First-principles data

ordered Ge<sub>0.25</sub>Si<sub>0.75</sub> [Cmcm, no. 63], neutral Si antisite on the Ge site (Si<sub>Ge</sub>), 32-atom simulation cell, +2.4% equibiaxial strain parallel to (010) | GFN1-xTB (tight binding) | calculated largest E<sub>g</sub> near the Fermi energy: 0.229 eV | calculated E<sub>LUMO</sub> − E<sub>HOMO</sub>: 0.229 eV
potassium tetrafluorobromate(III) (KBrF<sub>4</sub>) [I4/mcm, no. 140], O incorporated on the F sublattice (O<sub>F</sub>), sublattice concentration 1/16 | SCAN0 | calculated E<sub>LUMO</sub> − E<sub>HOMO</sub>: 3.821 eV | total magnetic moment per cell: 1 μ_B | maximum local spin moment: 0.542 μ_B